DFT results

Calculations on YScInN3 (space group #156) with PBEsol yield an average electron effective mass of 0.46 m0.
Calculations on Ga2AlAs3 (space group #119) with AM05 yield an average electron effective mass of 0.06 m0.
With PBE, we obtain for HfSn5N8 (space group I-4) an average electron effective mass of 0.11 m0.
Calculations on In2Ga2SSe3 (space group P3m1) (-2.4% biaxial strain in the (0001) plane) with PBE+D3(BJ) yield an average electron effective mass of 0.13 m0.
Calculations on Pb5SSe2Te2 (space group #160) ((0001) plane strained biaxially by +2.4%, remaining dimensions unchanged) with LAK yield an average electron effective mass of 0.18 m0.
Calculations on Pb2ScTaO6 (space group Amm2) with PBEsol (remark: doubtful) yield an average electron effective mass of 0.34 m0.
Calculations on ZnSnO3 (space group R32) with r2SCAN+rVV10 yield an average electron effective mass of 0.21 m0.
Calculations on Mg2SiGeO6 (space group #146) with RPBE yield an average electron effective mass of 0.40 m0.
With LDA, we obtain for arsenopyrite iron arsenide sulfide (biaxial ε∥ = +1%, (100) plane) (remark: doubtful) an average electron effective mass of 2.91 m0.
Calculations on CdHgPb3Se5 (space group Imm2) with PBE (remark: doubtful) yield an average electron effective mass of 0.50 m0.
Calculations on K2SeBr6 (potassium hexabromoselenate(IV)) (space group #225) (+0.5% strain applied along the [110] axis) with PBE (remark: doubtful) yield an average electron effective mass of 0.39 m0.
Calculations on CaCO3 (calcium carbonate) (space group #62) (biaxial ε∥ = -0.8%, (001) plane) with r2SCAN+D3(BJ) yield an average electron effective mass of 1.28 m0.
Calculations on Ga2AsP (space group P3m1) with rSCAN yield an average electron effective mass of 0.20 m0.
Calculations on a freestanding sheet of PbMnCl2I2 (biaxial strain ε∥ = +4.8%) with PBEsol (remark: doubtful) yield an average electron effective mass of 2.28 m0.
With PBEsol, we obtain for HfZrTi2O8 (space group #21) an average electron effective mass of 0.74 m0.
Calculations on Ge4SSeTe2 (space group Pm) with LDA (remark: doubtful: the gap is so narrow that the bands may be inverted) yield an average electron effective mass of 0.31 m0.
Calculations on BaSrIn2As2 (space group #6) with PBE yield an average electron effective mass of 0.36 m0.
Calculations on Na2MnF6 (space group Fm-3m) with PBEsol (remark: doubtful) yield an average electron effective mass of 6.47 m0.
With PBEsol, we obtain for GeSiO4 (space group #150) an average electron effective mass of 0.57 m0.
With RPBE, we obtain for Sr2HfSnO6 (space group #87) an average electron effective mass of 0.40 m0.
With GLLB-SC, we obtain for GaScAl2O6 (space group R3) an average electron effective mass of 0.48 m0.
Calculations on Zr3SiO8 (space group #10) (using the Sn3SiO8 cell parameters) with optB86b-vdW yield an average electron effective mass of 0.72 m0.
With r2SCAN+D3(BJ), we obtain for K2ClBr (space group #166) an average electron effective mass of 0.41 m0.
Calculations on H2NbBiO6 (space group #148) with PBEsol yield an average electron effective mass of 0.86 m0.